DFT results

* SnPbGe2Si16 (Pm): DFT (PBE) minimum first-shell coordination distance d_min of Ge 2.422 angstrom, maximum distance from Ge to its first-shell neighbors 2.432 angstrom
* MnFeCo6 (P4/mmm, No. 123), -0.8% biaxial strain in the (110) plane: vdW-DF-cx (remark: doubtful) total magnetic moment per atom 0.8 Bohr magnetons per atom